crystal & space group & case & functional & titanium Bader net charge at a total defect charge of +2 [e] & titanium Bader net charge at a total defect charge of +1 [e] & titanium Bader net charge at a total defect charge of 0 [e] \\
\hline
MgAl2O4 spinel & Fd-3m & Ti on Mg's site & r2SCAN & 2.29 & 1.99 & 1.53 \\